{"formula": "ZnIn6SnN8", "sg": "#111", "xc": "PET-OMat-S (machine-learned potential)", "C44 [GPa]": 81.71, "ν_H": 0.294, "longitudinal sound velocity v_l (polycrystalline) [km/s]": 5.466, "transverse wave speed c_T in a polycrystalline solid [km/s]": 2.955, "elastic Debye temperature θ_D [K]": 392.9}